DFT (PBE) gives Ga2SeS2 (Imm2, No. 44) a calculated band-gap energy of 0.53 eV.